Within r2SCAN+rVV10, the etch step (*Si)2(*SiH)Si• + HBr(g) → (*Si)2(*SiH)SiBr + H(g) (the dangling bond taking Br from HBr) on dimerized Si(100)-(2×1) with one terminal Si-H bond per dimer atom (1.18 nm² supercell) is found to have a Si-Br distance at the transition state (a bond that the reaction forms) of 2.36 Å, a scissile Br–H bond length in the transition structure of 1.90 angstrom and a transition-state imaginary frequency ν‡ (lower limit) of 324 cm⁻¹.